PdZrMoSe6 (Cm), sheet, 1 layer by HSE06+D3(BJ) (remark: doubtful: it includes the strain energy of another functional's geometry) => formation energy -0.57 eV/atom
In-Ga-Bi compound In<sub>8</sub>GaBi<sub>2</sub> (No. 71) by r2SCAN+SOC => formation energy 0.04 eV/atom